DFT results

Compound; Symmetry; Case; Method; Remark; Enthalpy of formation [eV per atom]; lab value
monoclinic ordered Al₀.₅Ga₁.₅P₀.₅Sb₀.₅Bi; Cm; -; PET-MAD-S 1.6 (machine-learned potential); -; -0.15; -
monoclinic HgMg₅STe₅; Cm; -; MACE-MPA-0 (machine-learned potential); -; -0.84; -
hexagonal N₃Ta₂V; P-6; -; GGA-PBEsol; -; -1.27; -
monoclinic CdFe₂O₆Sr₃; C2/m; -; vdW-DF-cx; -; -2.17; -
trigonal Li₂N₂Zr; P-3m1; -; GGA-PBE; doubtful: it includes the strain energy of another functional's geometry; -1.17; -
LiI; P63mc; -; PBE+D2; doubtful: it includes the strain energy of another functional's geometry; -1.56; LiI (Fm-3m): formation enthalpy -64.8 kcal/mol (single crystal, 298 K)
monoclinic In₆S₃Se₂Te; Cm; -; MACE-MPA-0+D3(BJ) (machine-learned potential); -; -0.50; -
hexagonal MoSeTe; P6₃mc; ultrathin sheet, 1 layer; LDA; doubtful: it includes the strain energy of another functional's geometry; -0.40; -
monoclinic PtS₂Se₂Zr; Pm; -; LDA; doubtful: it includes the strain energy of another functional's geometry; -0.91; -
monoclinic GaS₄Sb₃Te₂; Cm; -; r²SCAN+D3(BJ); -; -0.31; -
ilmenite-type CdO₃Sn; -; -; vdW-DF2; doubtful: it includes the strain energy of another functional's geometry; -1.46; -
cubic Cu₄OS; P-43m; -; LDA; doubtful: it includes the strain energy of another functional's geometry; -0.30; -
monoclinic AgCuHf₄; C2/m; -; PET-MAD-S 1.6 (machine-learned potential); -; -0.11; -
wurtzite Si₀.₅Ge₀.₅; -; -; GGA-PBE; doubtful: it includes the strain energy of another functional's geometry; 0.05; -
orthorhombic IrSi₂Ti; Pmn2₁; -; PW91; doubtful: it includes the strain energy of another functional's geometry; -0.57; -
monoclinic CN₂NbW₂; C2; -; GGA-PBEsol; -; -0.64; -
1T'-TaTe₂; -; ultrathin sheet, 1 layer; r²SCAN+D3(BJ); -; -0.30; -
monoclinic C₅HfNb₂Ta₂; Cm; -; GGA-PBEsol; -; -0.74; -
ScTiN2; P3m1; -; MS2; doubtful: it includes the strain energy of another functional's geometry; -1.95; -
monoclinic ordered W₀.₅Mo₀.₅Se₂; C2/m; -; optB88-vdW; doubtful: it includes the strain energy of another functional's geometry; -0.60; -
rhombohedral O₃Sc₂; R-3c; -; AM05; -; -3.60; O3Sc2 (Ia-3): formation enthalpy -1870 kJ/mol
α-Li₃N; -; -; PET-OMat-S (machine-learned potential); -; -0.43; formation enthalpy -164.4 kJ/mol (298 K)
PbSSeSn; -; ultrathin sheet; PET-OMat-S (machine-learned potential); -; -0.46; -
orthorhombic GaO₄Ta; Cmc2₁; -; GGA-PBE; -; -2.26; -